Ti4Rh5Cu in P4/mmm, tetragonal, Ni_{Cu} defect, 1/4 substitution
functional: DFT-r2SCAN
electronic DOS in a window of about ±0.4 eV centered on the Fermi energy: 0.858 states/eV per atom